DFT results

Mo2S3Se (R3m), neutral Mo vacancy (site 2 of 4), 36-atom cell, from the pure elements by optB86b-vdW (remark: doubtful: it includes the strain energy of another functional's geometry) => formation enthalpy 5.54 eV